Crystal	Method	Result
Sb dopant occupying Si site 2 in layer 4 of an amorphous Ti0.50(Si,Ge)0.50 contact to Si0.5Ge0.5 (2 Ge and 2 Si nearest neighbors, sample 13)	r2SCAN (VASP, relaxed)	segregation energy relative to the bulk -0.765 eV; ΔSBH for electrons -0.539 eV; dopant-induced volume change 8.76 Å3
S for Si in plane 4 (site 8, with 4 Si as neighbours) at a contact of amorphous Ti0.50Si0.50 on Si, wide sample 9	HSE06 + spin-orbit coupling	segregation energy relative to the bulk -0.78 eV; ΔSBH for electrons -0.606 eV
As for Si in plane 3 (site 3, with 4 Si as neighbours) at a contact of amorphous Y0.33Si0.67 on Si, sample 4	HSE06 + spin-orbit coupling	segregation energy relative to the bulk -0.552 eV; ΔSBH for electrons -0.686 eV
Se for Si in the film (site 11, with 6 Ti and 3 Si as neighbours) at a contact of amorphous Ti0.50Si0.50 on Si, sample 23	r2SCAN (VASP, relaxed)	segregation energy relative to the bulk -0.941 eV; ΔSBH for electrons 0.0125 eV; dopant-induced volume change 3.96 Å3
sample 3 of the a-Ti0.62(Si,Ge)0.38/Si0.5Ge0.5 junction with S-for-Ge substitution in the amorphous layer (site 8, coordination shell of 9 Ti)	r2SCAN (VASP, relaxed)	segregation energy relative to the bulk -2.96 eV; ΔSBH for electrons -0.0207 eV; dopant-induced volume change -2.95 Å3
In-for-Si substitution at plane 2, site 3 (4-fold coordinated by Si) in a-Ti0.50Si0.50-on-Si contact sample 21	r2SCAN (VASP, relaxed, spin orbit: False)	segregation energy relative to the bulk -0.572 eV; ΔSBH for electrons 0.289 eV; dopant-induced volume change 6.27 Å3
As dopant occupying Si site 2 in layer 3 of an amorphous Ti0.50(Si,Ge)0.50 contact to Si0.5Ge0.5 (2 Ge and 2 Si nearest neighbors, sample 12)	HSE06 + spin-orbit coupling	segregation energy relative to the bulk -0.786 eV; ΔSBH for electrons -0.924 eV
S for Ge in the film (site 9, with 6 Ti and 2 Ge as neighbours) at a contact of amorphous Ti0.50Ge0.50 on Ge, sample 2	HSE06 + spin-orbit coupling	segregation energy relative to the bulk -2.56 eV; ΔSBH for electrons 0.00705 eV
substitutional Ga at Ge site 15, coordinated by 5 Ti, 2 Ge and 2 Si, on the film side of the a-Ti0.50(Si,Ge)0.50/Si0.5Ge0.5 interface (wide sample 4)	PET-MAD (a learned potential, unrelaxed)	segregation energy relative to the bulk -0.00293 eV
Se substituted for Ge in an amorphous Ti0.50(Si,Ge)0.50 contact layer on Si0.5Ge0.5 (wide sample 7, site 12, 4 Ti and 2 Ge neighbors)	r2SCAN (our DFT code, on VASP's structure, force limit: 0.01)	segregation energy relative to the bulk -2.20 eV; ΔSBH for electrons -0.0754 eV
P-on-Ge defect in atomic layer 3 (site 4, next to 3 Ge and 1 Si atoms) of the Si0.5Ge0.5/amorphous Ti0.50(Si,Ge)0.50 junction, sample 4	HSE06 (VASP, unrelaxed)	segregation energy relative to the bulk -0.434 eV; ΔSBH for electrons -0.459 eV
Si/amorphous Co0.50Si0.50 interface (sample 2) with As in place of Si at site 1 of layer 1 (neighboring atoms: 1 Co and 3 Si)	PET-MAD (a learned potential, unrelaxed)	segregation energy relative to the bulk -0.252 eV
interstitial B in an amorphous Ti0.50Si0.50 contact film on Si (site 1, coordinated to 1 Ti, sample 1)	PET-MAD (a learned potential, unrelaxed)	segregation energy relative to the bulk 1.23 eV
As in a void on the film side of the a-Ti0.50Si0.50/Si interface (wide sample 2, site 3, coordinated by 1 Ti and 6 Si)	HSE06 + spin-orbit coupling	segregation energy relative to the bulk -1.13 eV; ΔSBH for electrons -0.0357 eV
Sn_Si impurity at film site 10 in wide sample 10 of the Si/a-Ti0.50Si0.50 interface (local coordination 4 Ti + 3 Si)	r2SCAN (VASP, relaxed)	segregation energy relative to the bulk -0.575 eV; ΔSBH for electrons -0.0178 eV; dopant-induced volume change 8.44 Å3
In for Ge in the film (site 1, with 1 Ti, 3 Ge and 1 Si as neighbours) at a contact of amorphous Ti0.50(Si,Ge)0.50 on Si0.5Ge0.5, sample 1	PET-MAD (a learned potential, unrelaxed)	segregation energy relative to the bulk -0.621 eV